Crystal & Symmetry & Theory & ΔH$_f$ [eV per atom] \\
\hline
AuCaGa$_5$ & P4/mmm & r2SCAN meta-GGA & -0.26 \\
BaCaNi3Ge2 & Pmma & r2SCAN meta-GGA & -0.45 \\
FeS$_2$Tl & C2/m & r2SCAN meta-GGA & -0.58 \\
hexagonal PtPdTc6 & P-6m2 & r2SCAN meta-GGA & -0.20 \\
K6PaO6 & R-3 & r2SCAN meta-GGA & -2.09 \\
CrRhTaTi & P4mm & r2SCAN meta-GGA & -0.37 \\
AuCl$_6$K$_3$ & P2$_1$/c & r2SCAN+rVV10 & -1.58 \\
YZrIn2 & Pmmm & r2SCAN meta-GGA & -0.48 \\
Al$_3$GeLa$_2$Pd$_4$ & P-4m2 & r2SCAN meta-GGA & -0.88 \\
CaNaO$_4$Pa & Imma & r2SCAN meta-GGA & -3.26 \\
CuGeNb & P4/nmm & r2SCAN meta-GGA & -0.34 \\
In$_4$La$_5$Ni$_2$ & Pbam & r2SCAN meta-GGA & -0.57 \\